Relaxed structures from a DFT study of the reaction Si-H* + InMe3 → Si-InMe2* + CH4 (ligand exchange on a hydrogen-ended surface) on 4H-SiC(0001), with one H on each top Si atom

They can include metastable forms, forms that only their symmetry keeps from distorting, and reference structures, such as a clean host or a free molecule. Many lattices were held, and may come from another functional. Learned potentials proposed many of the starting structures, and made any amorphous part.

A slab (51 C, 33 H, 1 In and 48 Si atoms), relaxed in r2SCAN+rVV10 with the first 36 atoms held:
133
Lattice="10.6518 0 0 -5.3259 9.2248 0 0 0 27.5" pbc="T T F"
H 0 0 6
H 5.326 0 6
H 2.663 1.537 6
H 7.989 1.537 6
H 0 3.075 6
H 5.326 3.075 6
H -2.663 4.612 6
H 2.663 4.612 6
H 0 6.15 6
H 5.326 6.15 6
H -2.663 7.687 6
H 2.663 7.687 6
C 0 0 7.098
C 5.326 0 7.098
C 2.663 1.537 7.098
C 7.989 1.537 7.098
C 0 3.075 7.098
C 5.326 3.075 7.098
C -2.663 4.612 7.098
C 2.663 4.612 7.098
C 0 6.15 7.098
C 5.326 6.15 7.098
C -2.663 7.687 7.098
C 2.663 7.687 7.098
Si 3.551 0 7.729
Si 8.877 0 7.729
Si 0.888 1.537 7.729
Si 6.214 1.537 7.729
Si -1.775 3.075 7.729
Si 3.551 3.075 7.729
Si 0.888 4.612 7.729
Si 6.213 4.612 7.729
Si -1.775 6.15 7.729
Si 3.551 6.15 7.729
Si -4.438 7.687 7.729
Si 0.888 7.687 7.729
C 3.551 0 9.615
C 8.877 0 9.615
C 0.888 1.538 9.615
C 6.213 1.537 9.615
C -1.775 3.075 9.615
C 3.55 3.075 9.615
C 0.887 4.613 9.615
C 6.213 4.613 9.615
C -1.775 6.15 9.615
C 3.55 6.15 9.615
C -4.438 7.687 9.615
C 0.887 7.688 9.615
Si 0 0 10.244
Si 5.326 0 10.245
Si 2.663 1.538 10.244
Si 7.989 1.537 10.243
Si 0 3.075 10.243
Si 5.326 3.075 10.243
Si -2.663 4.612 10.243
Si 2.663 4.613 10.244
Si 5.326 6.15 10.243
Si 0 6.15 10.244
Si -2.663 7.687 10.243
Si 2.663 7.687 10.244
C 0 0 12.126
C 5.326 0 12.127
C 2.663 1.538 12.126
C 7.989 1.537 12.125
C 0 3.075 12.125
C 5.326 3.075 12.125
C -2.663 4.612 12.125
C 2.662 4.613 12.126
C -0.001 6.151 12.126
C 5.326 6.15 12.125
C -2.663 7.688 12.125
C 2.663 7.687 12.126
Si 1.776 0.001 12.761
Si 7.101 0 12.762
Si -0.888 1.538 12.76
Si 4.438 1.538 12.761
Si 1.775 3.075 12.761
Si 7.101 3.074 12.759
Si -0.887 4.613 12.76
Si 4.438 4.612 12.758
Si -3.55 6.15 12.758
Si 1.774 6.151 12.761
Si -0.888 7.688 12.761
Si 4.438 7.688 12.759
C 7.101 3.073 14.648
C -0.886 4.613 14.65
C 1.776 0.002 14.651
C -0.888 1.539 14.651
C 4.439 1.538 14.654
C 1.775 3.076 14.651
C 4.438 4.613 14.653
C -3.55 6.15 14.651
C 1.775 6.151 14.651
C -0.888 7.688 14.654
C 4.439 7.688 14.653
C 1.776 9.224 14.654
Si 0.001 0.004 15.27
Si 5.326 0 15.272
Si 2.663 1.539 15.271
Si 7.99 1.538 15.271
Si 0 3.076 15.271
Si 5.329 3.075 15.269
Si -2.661 4.61 15.266
Si 2.66 4.613 15.271
Si 0 6.15 15.271
Si 5.327 6.15 15.251
Si -2.664 7.689 15.27
Si 2.662 7.686 15.272
H 0.003 0.004 16.756
H 5.324 0 16.762
H 2.661 1.538 16.761
H 7.989 1.54 16.761
H -0.001 3.078 16.76
H 5.335 3.08 16.759
H 2.662 4.617 16.757
H 7.989 4.607 16.751
H -0.001 6.149 16.761
H 5.332 6.148 16.756
H -2.672 7.688 16.761
H 2.668 7.678 16.763
H 3.993 3.761 18.799
H -2.462 5.95 18.838
H 4.166 8.484 18.879
H 7.595 4.3 19.137
H -4.745 8.789 19.078
H 2.86 5.08 19.175
In 5.455 6.06 19.283
C 3.822 4.634 19.433
C 7.503 5.346 19.435
C 5.063 8.194 19.43
H 3.77 4.286 20.469
H -2.841 5.429 20.482
H 4.898 8.433 20.486

A slab (51 C, 33 H, 1 In and 48 Si atoms), relaxed in r2SCAN+rVV10 with the first 36 atoms held:
133
Lattice="10.6518 0 0 -5.3259 9.2248 0 0 0 27.5" pbc="T T F"
H 0 0 6
H 5.326 0 6
H 2.663 1.537 6
H 7.989 1.537 6
H 0 3.075 6
H 5.326 3.075 6
H -2.663 4.612 6
H 2.663 4.612 6
H 0 6.15 6
H 5.326 6.15 6
H -2.663 7.687 6
H 2.663 7.687 6
C 0 0 7.098
C 5.326 0 7.098
C 2.663 1.537 7.098
C 7.989 1.537 7.098
C 0 3.075 7.098
C 5.326 3.075 7.098
C -2.663 4.612 7.098
C 2.663 4.612 7.098
C 0 6.15 7.098
C 5.326 6.15 7.098
C -2.663 7.687 7.098
C 2.663 7.687 7.098
Si 3.551 0 7.729
Si 8.877 0 7.729
Si 0.888 1.537 7.729
Si 6.214 1.537 7.729
Si -1.775 3.075 7.729
Si 3.551 3.075 7.729
Si 0.888 4.612 7.729
Si 6.213 4.612 7.729
Si -1.775 6.15 7.729
Si 3.551 6.15 7.729
Si -4.438 7.687 7.729
Si 0.888 7.687 7.729
C 3.551 0 9.616
C 8.877 0 9.615
C 0.887 1.537 9.615
C 6.213 1.538 9.615
C -1.776 3.075 9.616
C 3.55 3.075 9.615
C 0.888 4.612 9.615
C 6.213 4.612 9.615
C -1.775 6.15 9.615
C 3.551 6.15 9.615
C -4.438 7.687 9.615
C 0.888 7.687 9.615
Si 0 -0.001 10.244
Si 5.326 0 10.243
Si 2.663 1.538 10.243
Si 7.988 1.537 10.243
Si 0 3.075 10.243
Si 5.326 3.075 10.243
Si -2.664 4.613 10.244
Si 2.663 4.613 10.244
Si 0 6.15 10.243
Si 5.326 6.15 10.244
Si -2.664 7.687 10.243
Si 2.663 7.687 10.244
C 0 -0.001 12.126
C 5.327 0 12.126
C 2.663 1.538 12.125
C 7.988 1.536 12.125
C 0 3.076 12.125
C 5.326 3.076 12.125
C -2.664 4.613 12.126
C 2.663 4.613 12.127
C 0 6.15 12.126
C 5.326 6.15 12.124
C -2.664 7.687 12.126
C 2.664 7.687 12.127
Si 1.775 0 12.759
Si -0.888 1.538 12.757
Si 4.438 1.537 12.758
Si 1.775 3.075 12.759
Si 7.101 3.075 12.757
Si -0.888 4.613 12.758
Si 4.44 4.615 12.765
Si 1.775 6.15 12.758
Si 7.096 6.15 12.763
Si -0.889 7.687 12.759
Si 4.441 7.684 12.764
Si 1.776 9.224 12.761
C -0.89 1.541 14.646
C 4.437 1.535 14.649
C 7.1 3.075 14.649
C 1.775 0 14.652
C 7.102 -0.001 14.657
C 1.774 3.073 14.653
C -0.887 4.613 14.652
C 4.438 4.613 14.654
C 1.776 6.151 14.651
C 7.1 6.15 14.653
C -0.887 7.687 14.651
C 4.441 7.687 14.653
Si 5.324 0 15.269
Si 10.649 0.003 15.261
Si 2.663 1.536 15.268
Si 7.99 1.54 15.267
Si -0.001 3.075 15.268
Si 5.323 3.074 15.263
Si 2.665 4.611 15.26
Si 7.987 4.615 15.257
Si 5.326 6.149 15.346
Si 0 6.151 15.266
Si -2.664 7.685 15.262
Si 2.67 7.686 15.261
H -0.009 0.027 16.748
H 2.666 1.537 16.76
H 7.993 1.545 16.759
H -0.005 3.075 16.759
H 5.328 3.059 16.751
H 2.66 4.623 16.753
H 7.976 4.616 16.752
H 0 6.151 16.758
H -2.659 7.684 16.755
H 2.685 7.669 16.76
H -0.004 9.223 16.76
In 5.276 6.167 17.994
H -4.167 8.52 18.809
H 3.79 4.019 18.884
H -2.42 6.333 18.878
H 5.504 3.626 19.039
H 4.743 8.622 19.092
C 4.764 4.417 19.178
C 5.614 7.966 19.166
H 7.81 4.636 19.266
H -1.218 5.259 19.618
C -2.277 5.513 19.585
H 4.735 4.693 20.235
H 5.761 7.692 20.213
H -2.615 5.823 20.573

A slab (51 C, 33 H, 1 In and 48 Si atoms), relaxed in r2SCAN+rVV10 with the first 36 atoms held:
133
Lattice="10.6518 0 0 -5.3259 9.2248 0 0 0 27.5" pbc="T T F"
H 0 0 6
H 5.326 0 6
H 2.663 1.537 6
H 7.989 1.537 6
H 0 3.075 6
H 5.326 3.075 6
H -2.663 4.612 6
H 2.663 4.612 6
H 0 6.15 6
H 5.326 6.15 6
H -2.663 7.687 6
H 2.663 7.687 6
C 0 0 7.098
C 5.326 0 7.098
C 2.663 1.537 7.098
C 7.989 1.537 7.098
C 0 3.075 7.098
C 5.326 3.075 7.098
C -2.663 4.612 7.098
C 2.663 4.612 7.098
C 0 6.15 7.098
C 5.326 6.15 7.098
C -2.663 7.687 7.098
C 2.663 7.687 7.098
Si 3.551 0 7.729
Si 8.877 0 7.729
Si 0.888 1.537 7.729
Si 6.214 1.537 7.729
Si -1.775 3.075 7.729
Si 3.551 3.075 7.729
Si 0.888 4.612 7.729
Si 6.213 4.612 7.729
Si -1.775 6.15 7.729
Si 3.551 6.15 7.729
Si -4.438 7.687 7.729
Si 0.888 7.687 7.729
C 3.55 0 9.615
C 8.877 0 9.615
C 0.887 1.538 9.615
C 6.214 1.537 9.615
C -1.775 3.075 9.615
C 3.551 3.075 9.615
C 0.888 4.612 9.615
C 6.214 4.612 9.615
C -1.775 6.15 9.615
C 3.551 6.15 9.615
C -4.438 7.687 9.615
C 0.888 7.687 9.615
Si 0 0 10.244
Si 5.326 0 10.243
Si 2.663 1.538 10.243
Si 7.989 1.538 10.243
Si 0 3.075 10.244
Si 5.326 3.075 10.243
Si -2.663 4.613 10.244
Si 2.663 4.612 10.244
Si 0 6.15 10.243
Si 5.326 6.15 10.243
Si -2.663 7.687 10.244
Si 2.663 7.687 10.243
C 0 0 12.126
C 5.326 0 12.124
C 2.663 1.538 12.125
C 7.989 1.538 12.125
C 0 3.075 12.127
C 5.326 3.075 12.125
C -2.663 4.613 12.126
C 2.663 4.612 12.126
C 0 6.15 12.126
C 5.326 6.15 12.126
C -2.663 7.687 12.126
C 2.663 7.687 12.126
Si 1.775 0.001 12.761
Si 7.101 0.001 12.759
Si -0.888 1.537 12.762
Si 4.438 1.537 12.76
Si 1.775 3.075 12.762
Si 7.102 3.074 12.76
Si -0.888 4.613 12.762
Si 4.438 4.612 12.758
Si 1.774 6.15 12.76
Si -3.55 6.15 12.76
Si -0.887 7.687 12.76
Si 4.438 7.688 12.759
C 7.1 0.001 14.649
C 4.438 1.537 14.649
C 7.102 3.074 14.649
C 1.774 6.149 14.65
C 1.775 0.001 14.651
C -0.887 1.537 14.654
C 1.776 3.076 14.654
C -0.889 4.612 14.655
C 4.438 4.612 14.652
C -3.551 6.15 14.655
C -0.887 7.687 14.651
C 4.438 7.687 14.653
Si 0.002 0 15.272
Si 5.326 0 15.271
Si 2.664 1.538 15.271
Si 7.988 1.537 15.271
Si 0 3.075 15.272
Si 5.327 3.072 15.268
Si 2.662 4.614 15.271
Si 7.987 4.61 15.272
Si 5.325 6.149 15.251
Si -0.001 6.151 15.272
Si -2.661 7.69 15.271
Si 2.659 7.688 15.268
H 5.327 0.002 16.761
H 2.666 1.538 16.761
H 7.986 1.536 16.761
H 0.001 3.076 16.762
H 5.329 3.071 16.753
H 2.667 4.621 16.761
H 7.979 4.609 16.762
H 5.321 6.147 16.756
H 0.001 6.152 16.762
H -2.661 7.692 16.757
H 2.657 7.688 16.753
H 5.329 9.216 16.763
H 3.989 3.595 18.839
H -2.7 6.206 18.849
H 3.718 8.355 18.905
H 5.73 3.326 19.088
H 2.607 6.974 19.074
H -3.33 7.849 19.111
In 5.216 6.047 19.269
C 4.864 3.906 19.414
C -3.405 6.807 19.428
C 3.537 7.418 19.435
H 4.674 3.668 20.465
H -3.105 6.75 20.479
H 3.407 7.655 20.497

A slab (51 C, 33 H, 1 In and 48 Si atoms), relaxed in r2SCAN+rVV10 with the first 36 atoms held:
133
Lattice="10.6518 0 0 -5.3259 9.2248 0 0 0 27.5" pbc="T T F"
H 0 0 6
H 5.326 0 6
H 2.663 1.537 6
H 7.989 1.537 6
H 0 3.075 6
H 5.326 3.075 6
H -2.663 4.612 6
H 2.663 4.612 6
H 0 6.15 6
H 5.326 6.15 6
H -2.663 7.687 6
H 2.663 7.687 6
C 0 0 7.098
C 5.326 0 7.098
C 2.663 1.537 7.098
C 7.989 1.537 7.098
C 0 3.075 7.098
C 5.326 3.075 7.098
C -2.663 4.612 7.098
C 2.663 4.612 7.098
C 0 6.15 7.098
C 5.326 6.15 7.098
C -2.663 7.687 7.098
C 2.663 7.687 7.098
Si 3.551 0 7.729
Si 8.877 0 7.729
Si 0.888 1.537 7.729
Si 6.214 1.537 7.729
Si -1.775 3.075 7.729
Si 3.551 3.075 7.729
Si 0.888 4.612 7.729
Si 6.213 4.612 7.729
Si -1.775 6.15 7.729
Si 3.551 6.15 7.729
Si -4.438 7.687 7.729
Si 0.888 7.687 7.729
C 3.551 0 9.615
C 8.877 0 9.615
C 0.888 1.538 9.615
C 6.214 1.538 9.615
C -1.775 3.075 9.615
C 3.551 3.075 9.615
C 0.888 4.613 9.615
C 6.214 4.613 9.615
C -1.775 6.15 9.615
C 3.55 6.15 9.615
C -4.438 7.688 9.615
C 0.888 7.688 9.615
Si 0 0 10.244
Si 5.326 0 10.244
Si 2.663 1.538 10.244
Si 7.989 1.538 10.244
Si 0 3.075 10.244
Si 5.326 3.075 10.243
Si -2.663 4.612 10.244
Si 2.663 4.612 10.244
Si 0 6.15 10.243
Si 5.326 6.15 10.243
Si -2.663 7.688 10.243
Si 2.663 7.688 10.244
C 0 0 12.127
C 5.326 0 12.126
C 2.663 1.538 12.126
C 7.989 1.538 12.126
C 0 3.075 12.126
C 5.326 3.075 12.126
C -2.663 4.612 12.125
C 2.663 4.613 12.126
C 0 6.15 12.125
C 5.326 6.15 12.125
C -2.663 7.688 12.125
C 2.663 7.688 12.126
Si 1.775 0.001 12.761
Si 7.101 0.001 12.761
Si -0.888 1.539 12.761
Si 4.438 1.537 12.761
Si 1.775 3.075 12.761
Si 7.101 3.075 12.761
Si -0.887 4.613 12.76
Si 4.438 4.613 12.758
Si -3.55 6.151 12.757
Si 1.775 6.15 12.761
Si -0.887 7.688 12.761
Si 4.438 7.688 12.76
C -3.55 6.151 14.648
C 1.775 0.001 14.653
C 7.101 0.001 14.652
C -0.888 1.539 14.652
C 4.438 1.537 14.652
C 1.775 3.076 14.652
C 7.1 3.076 14.653
C -0.887 4.613 14.651
C 4.438 4.613 14.652
C 1.775 6.151 14.652
C -0.887 7.688 14.652
C 4.439 7.687 14.655
Si 0 0.003 15.27
Si 5.326 0 15.272
Si 2.663 1.538 15.273
Si 7.989 1.539 15.272
Si 0 3.076 15.272
Si 5.325 3.074 15.268
Si -2.662 4.613 15.268
Si 2.661 4.613 15.272
Si 5.329 6.149 15.252
Si -0.001 6.15 15.272
Si -2.662 7.688 15.27
Si 2.661 7.688 15.27
H 5.328 0 16.762
H 10.644 0.002 16.758
H 2.663 1.538 16.763
H 7.988 1.54 16.762
H -0.002 3.077 16.762
H 5.313 3.078 16.757
H -2.664 4.625 16.755
H 2.665 4.614 16.76
H 0 6.149 16.762
H 5.339 6.144 16.756
H -2.666 7.679 16.758
H 2.663 7.693 16.759
H 6.614 3.37 18.679
H -4.368 8.618 18.765
H 3.085 6.569 18.879
H 8.01 4.331 19.215
H 3.215 4.826 19.207
H -2.856 7.816 19.244
In 5.753 5.942 19.28
C 6.952 4.129 19.388
C -3.928 7.882 19.439
C 3.592 5.813 19.482
H 6.84 3.714 20.395
H 3.334 5.996 20.53
H -4.069 8.245 20.462

A slab (51 C, 33 H, 1 In and 48 Si atoms), relaxed in r2SCAN+rVV10 with the first 36 atoms held:
133
Lattice="10.6518 0 0 -5.3259 9.2248 0 0 0 27.5" pbc="T T F"
H 0 0 6
H 5.326 0 6
H 2.663 1.537 6
H 7.989 1.537 6
H 0 3.075 6
H 5.326 3.075 6
H -2.663 4.612 6
H 2.663 4.612 6
H 0 6.15 6
H 5.326 6.15 6
H -2.663 7.687 6
H 2.663 7.687 6
C 0 0 7.098
C 5.326 0 7.098
C 2.663 1.537 7.098
C 7.989 1.537 7.098
C 0 3.075 7.098
C 5.326 3.075 7.098
C -2.663 4.612 7.098
C 2.663 4.612 7.098
C 0 6.15 7.098
C 5.326 6.15 7.098
C -2.663 7.687 7.098
C 2.663 7.687 7.098
Si 3.551 0 7.729
Si 8.876 0 7.729
Si 0.888 1.537 7.729
Si 6.214 1.537 7.729
Si -1.775 3.075 7.729
Si 3.551 3.075 7.729
Si 0.888 4.612 7.729
Si 6.214 4.612 7.729
Si -1.775 6.15 7.729
Si 3.551 6.15 7.729
Si -4.438 7.687 7.729
Si 0.888 7.687 7.729
C 3.551 0 9.615
C 8.877 0 9.615
C 0.888 1.538 9.615
C 6.214 1.537 9.615
C -1.775 3.075 9.615
C 3.551 3.075 9.615
C 0.888 4.612 9.616
C 6.214 4.613 9.615
C -1.775 6.15 9.615
C 3.551 6.15 9.616
C -4.438 7.688 9.616
C 0.888 7.687 9.615
Si 0 0 10.244
Si 5.326 0 10.243
Si 2.663 1.538 10.244
Si 7.989 1.538 10.243
Si 0 3.075 10.244
Si 5.327 3.075 10.243
Si -2.662 4.613 10.244
Si 2.664 4.612 10.244
Si 0.001 6.15 10.244
Si 5.327 6.15 10.243
Si -2.662 7.688 10.244
Si 2.663 7.687 10.244
C 0.001 0 12.126
C 5.326 0 12.124
C 2.663 1.538 12.125
C 7.99 1.538 12.125
C 0.001 3.075 12.127
C 5.327 3.075 12.125
C -2.662 4.613 12.126
C 2.664 4.612 12.126
C 0.001 6.15 12.126
C 5.326 6.15 12.126
C -2.662 7.688 12.126
C 2.663 7.687 12.126
Si 1.776 0.001 12.76
Si 7.101 0.001 12.76
Si -0.887 1.538 12.761
Si 4.438 1.537 12.76
Si 1.776 3.075 12.761
Si 7.102 3.075 12.76
Si -0.887 4.613 12.761
Si 4.439 4.612 12.758
Si 1.775 6.15 12.761
Si -3.55 6.15 12.758
Si -0.886 7.688 12.76
Si 4.438 7.688 12.758
C 7.101 0.002 14.649
C 4.438 1.536 14.649
C 1.776 0.001 14.651
C -0.887 1.538 14.652
C 1.777 3.076 14.653
C 7.102 3.075 14.651
C -0.888 4.613 14.653
C 4.439 4.613 14.652
C -3.55 6.151 14.651
C 1.775 6.15 14.652
C -0.886 7.687 14.65
C 4.438 7.688 14.652
Si 5.327 6.15 15.25
Si 0.001 0.001 15.271
Si 5.327 0 15.271
Si 2.665 1.538 15.271
Si 7.989 1.538 15.271
Si 0.001 3.075 15.271
Si 5.326 3.072 15.268
Si -2.663 4.612 15.27
Si 2.663 4.613 15.27
Si 0 6.15 15.272
Si -2.66 7.69 15.269
Si 2.661 7.689 15.269
H 5.327 0 16.761
H 2.666 1.537 16.761
H 7.988 1.538 16.761
H 0.001 3.076 16.761
H 5.321 3.07 16.754
H -2.664 4.619 16.759
H 2.671 4.611 16.76
H 0.001 6.151 16.762
H 5.326 6.15 16.755
H -2.659 7.687 16.755
H 2.662 7.694 16.755
H 5.322 9.218 16.761
H 6.702 3.778 18.786
H 2.617 6.156 18.815
H -3.94 8.517 18.813
H 5.001 3.399 19.14
H -2.751 7.232 19.128
H 3.146 7.824 19.136
In 5.351 6.148 19.267
C 5.845 4.036 19.411
C 3.276 6.779 19.423
C -3.723 7.635 19.419
H 6.114 3.821 20.45
H 2.966 6.672 20.468
H -3.66 7.955 20.464

A slab (50 C, 29 H, 1 In and 48 Si atoms), relaxed in r2SCAN+rVV10 with the first 36 atoms held:
128
Lattice="10.6518 0 0 -5.3259 9.2248 0 0 0 27.5" pbc="T T F"
H 0 0 6
H 5.326 0 6
H 2.663 1.537 6
H 7.989 1.537 6
H 0 3.075 6
H 5.326 3.075 6
H -2.663 4.612 6
H 2.663 4.612 6
H 0 6.15 6
H 5.326 6.15 6
H -2.663 7.687 6
H 2.663 7.687 6
C 0 0 7.098
C 5.326 0 7.098
C 2.663 1.537 7.098
C 7.989 1.537 7.098
C 0 3.075 7.098
C 5.326 3.075 7.098
C -2.663 4.612 7.098
C 2.663 4.612 7.098
C 0 6.15 7.098
C 5.326 6.15 7.098
C -2.663 7.687 7.098
C 2.663 7.687 7.098
Si 3.551 0 7.729
Si 8.877 0 7.729
Si 0.888 1.537 7.729
Si 6.214 1.537 7.729
Si -1.775 3.075 7.729
Si 3.551 3.075 7.729
Si 0.888 4.612 7.729
Si 6.213 4.612 7.729
Si -1.775 6.15 7.729
Si 3.551 6.15 7.729
Si -4.438 7.687 7.729
Si 0.888 7.687 7.729
C 3.55 0 9.615
C 8.877 0 9.615
C 0.888 1.538 9.615
C 6.214 1.538 9.615
C -1.775 3.075 9.615
C 3.551 3.075 9.615
C 0.888 4.613 9.616
C 6.214 4.613 9.615
C -1.775 6.15 9.615
C 3.551 6.15 9.615
C -4.438 7.688 9.615
C 0.888 7.688 9.615
Si 0 0 10.244
Si 5.326 0 10.243
Si 2.663 1.538 10.244
Si 7.989 1.538 10.243
Si 0 3.075 10.243
Si 5.327 3.076 10.244
Si -2.664 4.613 10.244
Si 2.664 4.613 10.244
Si 0 6.151 10.243
Si 5.326 6.15 10.244
Si -2.663 7.688 10.244
Si 2.664 7.687 10.244
C 0.001 0 12.127
C 5.325 0 12.125
C 2.663 1.539 12.127
C 7.989 1.538 12.126
C 0.001 3.075 12.126
C 5.327 3.076 12.126
C -2.664 4.612 12.126
C 2.664 4.613 12.126
C 0 6.151 12.126
C 5.326 6.151 12.125
C -2.664 7.688 12.126
C 2.663 7.687 12.126
Si 1.776 0 12.759
Si 7.101 0 12.758
Si -0.887 1.537 12.76
Si 4.439 1.538 12.759
Si 1.776 3.076 12.761
Si 7.101 3.075 12.76
Si -0.887 4.613 12.757
Si 4.441 4.616 12.762
Si 7.098 6.15 12.763
Si 1.775 6.15 12.759
Si -0.889 7.688 12.761
Si 4.44 7.685 12.765
C 7.099 0.003 14.648
C -0.884 4.612 14.646
C 1.775 -0.001 14.654
C -0.888 1.539 14.654
C 4.437 1.536 14.651
C 1.776 3.076 14.656
C 7.1 3.076 14.655
C 4.44 4.613 14.651
C -3.551 6.149 14.652
C 1.776 6.15 14.651
C -0.888 7.687 14.658
C 4.437 7.688 14.655
Si 5.327 0.001 15.27
Si 2.664 1.537 15.269
Si 7.988 1.538 15.27
Si -0.001 3.077 15.269
Si 5.322 3.076 15.263
Si -2.659 4.615 15.264
Si 2.669 4.614 15.26
Si 0.001 6.147 15.268
Si 5.327 6.151 15.339
Si -2.667 7.682 15.262
Si 2.662 7.691 15.264
Si 5.323 9.223 15.265
H 5.33 0.004 16.761
H 2.666 1.536 16.76
H 7.988 1.534 16.761
H -0.003 3.082 16.76
H 5.307 3.072 16.756
H -2.633 4.615 16.75
H 2.684 4.623 16.759
H 0.002 6.142 16.759
H -2.687 7.676 16.761
H 2.641 7.694 16.751
H -5.317 9.219 16.758
In 5.323 6.125 17.975
H 6.748 3.859 18.696
H 3.891 8.379 18.727
C 6.62 4.841 19.153
H -3.044 5.309 19.225
H 3.037 6.919 19.239
C 4.022 7.391 19.169
H 6.217 4.728 20.162
H 4.43 7.491 20.177

A slab (50 C, 29 H, 1 In and 48 Si atoms), relaxed in r2SCAN+rVV10 with the first 36 atoms held:
128
Lattice="10.6518 0 0 -5.3259 9.2248 0 0 0 27.5" pbc="T T F"
H 0 0 6
H 5.326 0 6
H 2.663 1.537 6
H 7.989 1.537 6
H 0 3.075 6
H 5.326 3.075 6
H -2.663 4.612 6
H 2.663 4.612 6
H 0 6.15 6
H 5.326 6.15 6
H -2.663 7.687 6
H 2.663 7.687 6
C 0 0 7.098
C 5.326 0 7.098
C 2.663 1.537 7.098
C 7.989 1.537 7.098
C 0 3.075 7.098
C 5.326 3.075 7.098
C -2.663 4.612 7.098
C 2.663 4.612 7.098
C 0 6.15 7.098
C 5.326 6.15 7.098
C -2.663 7.687 7.098
C 2.663 7.687 7.098
Si 3.551 0 7.729
Si 8.877 0 7.729
Si 0.888 1.537 7.729
Si 6.214 1.537 7.729
Si -1.775 3.075 7.729
Si 3.551 3.075 7.729
Si 0.888 4.612 7.729
Si 6.213 4.612 7.729
Si -1.775 6.15 7.729
Si 3.551 6.15 7.729
Si -4.438 7.687 7.729
Si 0.888 7.687 7.729
C 3.55 0 9.615
C 8.877 0 9.615
C 0.887 1.538 9.615
C 6.214 1.537 9.615
C -1.776 3.076 9.615
C 3.551 3.075 9.615
C 0.888 4.613 9.615
C 6.214 4.613 9.615
C -1.776 6.15 9.615
C 3.551 6.15 9.615
C -4.438 7.688 9.615
C 0.888 7.687 9.615
Si 0 0 10.244
Si 5.326 -0.001 10.242
Si 2.662 1.538 10.243
Si 7.989 1.537 10.243
Si 0 3.075 10.243
Si 5.327 3.075 10.243
Si -2.664 4.613 10.245
Si 2.663 4.613 10.243
Si 0 6.15 10.243
Si 5.326 6.151 10.244
Si -2.663 7.687 10.244
Si 2.663 7.687 10.244
C 0.001 0 12.126
C 5.326 -0.001 12.124
C 2.663 1.539 12.125
C 7.989 1.537 12.126
C 0.001 3.075 12.126
C 5.327 3.075 12.124
C -2.664 4.613 12.127
C 2.664 4.613 12.126
C -0.001 6.151 12.127
C 5.325 6.151 12.125
C -2.664 7.687 12.127
C 2.663 7.687 12.126
Si 1.776 0 12.758
Si 7.101 0 12.759
Si -0.887 1.537 12.759
Si 4.438 1.537 12.756
Si 1.776 3.076 12.76
Si 7.101 3.075 12.76
Si -0.888 4.613 12.759
Si 4.441 4.615 12.761
Si 1.776 6.15 12.758
Si 7.096 6.15 12.765
Si -0.889 7.687 12.761
Si 4.44 7.685 12.765
C 4.437 1.533 14.645
C 4.44 4.611 14.647
C 1.776 0 14.651
C 7.1 0.002 14.651
C -0.888 1.54 14.651
C 1.776 3.076 14.658
C 7.101 3.076 14.654
C -0.887 4.613 14.651
C 1.777 6.15 14.652
C 7.099 6.15 14.656
C -0.887 7.687 14.656
C 4.438 7.689 14.655
Si -0.001 0.001 15.264
Si 5.326 0.002 15.269
Si 2.665 1.536 15.267
Si 7.989 1.539 15.269
Si -0.001 3.076 15.27
Si 5.321 3.072 15.26
Si -2.663 4.616 15.265
Si 2.671 4.614 15.257
Si 0.001 6.148 15.268
Si 5.322 6.149 15.34
Si -2.666 7.685 15.262
Si 2.664 7.69 15.264
H 5.307 3.053 16.747
H 0.014 0.008 16.754
H 5.326 0.007 16.76
H 2.67 1.533 16.758
H 7.99 1.538 16.761
H -0.004 3.077 16.761
H -2.648 4.621 16.756
H 2.695 4.631 16.759
H 0.002 6.146 16.76
H -2.681 7.681 16.76
H 2.651 7.684 16.755
In 5.203 6.077 17.973
H 4.062 8.541 18.631
H 6.688 3.841 18.686
C 5.845 4.361 19.14
H 5.011 3.656 19.207
C 4.386 7.67 19.199
H 3.533 7.272 19.757
H 5.144 7.975 19.926
H 6.11 4.677 20.151
